Formula & Symmetry & Method & Result \\
\hline
Ca-Rh-Ga compound Ca$_2$RhGa$_7$ & P$\bar{4}$m2, no. 115 & r2SCAN meta-GGA & mean Bader effective charge Q$_B$ of Ca 1.39 e; mean Bader effective charge Q$_B$ of Rh -0.91 e; mean Bader effective charge Q$_B$ of Ga -0.27 e \\
PdLiPSe$_4$ & I4/mcm, no. 140 & r2SCAN meta-GGA & mean Bader effective charge Q$_B$ of Li 0.93 e; mean Bader effective charge Q$_B$ of Pd 0.20 e; mean Bader effective charge Q$_B$ of P 0.50 e; mean Bader effective charge Q$_B$ of Se -0.41 e \\
SbTe2Se6 & C2/m & r²SCAN+rVV10 & mean Bader effective charge Q$_B$ of Sb 1.07 e; mean Bader effective charge Q$_B$ of Te 0.88 e; mean Bader effective charge Q$_B$ of Se -0.47 e \\
Sc-Zr-Zn-Ga compound ScZrZn$_2$Ga$_2$ & P$\bar{3}$m1, no. 164 & r2SCAN meta-GGA & mean Bader effective charge Q$_B$ of Sc 1.47 e; mean Bader effective charge Q$_B$ of Zr 1.30 e; mean Bader effective charge Q$_B$ of Zn -0.52 e; mean Bader effective charge Q$_B$ of Ga -0.87 e \\
Zr-Ni-Al compound ZrNi$_4$Al & F$\bar{4}$3m, no. 216 & r2SCAN meta-GGA & mean Bader effective charge Q$_B$ of Zr 1.57 e; mean Bader effective charge Q$_B$ of Ni -0.65 e; mean Bader effective charge Q$_B$ of Al 1.03 e \\
AgZn$_2$F$_6$ (silver zinc fluoride) & C2/m, no. 12 & r2SCAN meta-GGA & mean Bader effective charge Q$_B$ of Ag 1.31 e; mean Bader effective charge Q$_B$ of Zn 1.53 e; mean Bader effective charge Q$_B$ of F -0.73 e \\
MnSi$_4$P$_4$ & P1, no. 1 & r2SCAN meta-GGA & mean Bader effective charge Q$_B$ of Mn 0.37 e; mean Bader effective charge Q$_B$ of Si 1.43 e; mean Bader effective charge Q$_B$ of P -1.53 e \\
Y$_2$Pt$_3$Si$_2$ (yttrium platinum silicide) & Pbam, no. 55 & r2SCAN meta-GGA & mean Bader effective charge Q$_B$ of Y 1.78 e; mean Bader effective charge Q$_B$ of Pt -1.45 e; mean Bader effective charge Q$_B$ of Si 0.39 e \\
Sc-Hf-Pt-Zn compound ScHfPtZn & F$\bar{4}$3m, no. 216 & r2SCAN meta-GGA & mean Bader effective charge Q$_B$ of Sc 1.61 e; mean Bader effective charge Q$_B$ of Hf 1.56 e; mean Bader effective charge Q$_B$ of Pt -2.40 e; mean Bader effective charge Q$_B$ of Zn -0.77 e \\
C13H13NO5 & Pc & r²SCAN+rVV10 & mean Bader effective charge Q$_B$ of C 0.36 e; mean Bader effective charge Q$_B$ of H 0.23 e; mean Bader effective charge Q$_B$ of O -1.26 e; mean Bader effective charge Q$_B$ of N -1.32 e \\
MgMn$_3$CrO$_8$ (magnesium manganese chromium oxide) & C2/m, no. 12 & r²SCAN+U & mean Bader effective charge Q$_B$ of Mg 1.78 e; mean Bader effective charge Q$_B$ of Mn 1.91 e; mean Bader effective charge Q$_B$ of Cr 1.89 e; mean Bader effective charge Q$_B$ of O -1.17 e \\
SrPd4P2 & Cmmm & r2SCAN meta-GGA & mean Bader effective charge Q$_B$ of Sr 1.41 e; mean Bader effective charge Q$_B$ of Pd -0.19 e; mean Bader effective charge Q$_B$ of P -0.33 e \\
PdAgCl$_2$F$_4$ & P$\bar{1}$, no. 2 & r2SCAN meta-GGA & mean Bader effective charge Q$_B$ of Ag 1.12 e; mean Bader effective charge Q$_B$ of Pd 1.61 e; mean Bader effective charge Q$_B$ of Cl -0.21 e; mean Bader effective charge Q$_B$ of F -0.58 e \\
TlRhMo$_2$O$_8$ (thallium rhodium molybdenum oxide) & P$\bar{3}$m1, no. 164 & r2SCAN meta-GGA & mean Bader effective charge Q$_B$ of Tl 0.88 e; mean Bader effective charge Q$_B$ of Rh 1.65 e; mean Bader effective charge Q$_B$ of Mo 2.71 e; mean Bader effective charge Q$_B$ of O -0.99 e \\
Sc6Mg5Sb & Cmmm & r2SCAN meta-GGA & mean Bader effective charge Q$_B$ of Sc 0.95 e; mean Bader effective charge Q$_B$ of Sb -2.45 e \\
Y4AgZn3 & R-3m & r2SCAN meta-GGA & mean Bader effective charge Q$_B$ of Y 1.52 e; mean Bader effective charge Q$_B$ of Ag -1.64 e; mean Bader effective charge Q$_B$ of Zn -1.47 e \\
Sr$_3$EuCl$_8$ (strontium europium chloride) & I4/mmm, no. 139 & r²SCAN+rVV10 & mean Bader effective charge Q$_B$ of Sr 1.65 e; mean Bader effective charge Q$_B$ of Eu 1.61 e; mean Bader effective charge Q$_B$ of Cl -0.82 e \\
RuPd2Pt2 & R-3m & r2SCAN meta-GGA & mean Bader effective charge Q$_B$ of Ru 0.33 e; mean Bader effective charge Q$_B$ of Pd 0.02 e; mean Bader effective charge Q$_B$ of Pt -0.18 e \\
TaBSe & R$\bar{3}$m, no. 166 & r²SCAN+rVV10 & mean Bader effective charge Q$_B$ of Ta 1.59 e; mean Bader effective charge Q$_B$ of B -0.86 e; mean Bader effective charge Q$_B$ of Se -0.73 e \\
Cr-Co compound CrCo$_3$ & Pmmn, no. 59 & r2SCAN meta-GGA & mean Bader effective charge Q$_B$ of Cr 0.75 e; mean Bader effective charge Q$_B$ of Co -0.25 e \\
Mg-Pd-Cu compound Mg$_8$PdCu$_2$ & C2/m, no. 12 & r2SCAN meta-GGA & mean Bader effective charge Q$_B$ of Mg 1.39 e; mean Bader effective charge Q$_B$ of Pd -4.11 e; mean Bader effective charge Q$_B$ of Cu -3.51 e \\
La-Pt-Ag compound La$_3$Pt$_7$Ag$_2$ & R$\bar{3}$m, no. 166 & r2SCAN meta-GGA & mean Bader effective charge Q$_B$ of La 1.63 e; mean Bader effective charge Q$_B$ of Pt -0.68 e; mean Bader effective charge Q$_B$ of Ag -0.07 e \\
Sc2ZrAl5 & I4/mmm & r2SCAN meta-GGA & mean Bader effective charge Q$_B$ of Sc 1.18 e; mean Bader effective charge Q$_B$ of Zr 0.88 e; mean Bader effective charge Q$_B$ of Al -0.65 e \\
RbCdPuBr$_6$ (rubidium cadmium plutonium bromide) & P$\bar{3}$1c, no. 163 & r²SCAN+U & mean Bader effective charge Q$_B$ of Rb 0.88 e; mean Bader effective charge Q$_B$ of Cd 1.11 e; mean Bader effective charge Q$_B$ of Pu 1.97 e; mean Bader effective charge Q$_B$ of Br -0.66 e \\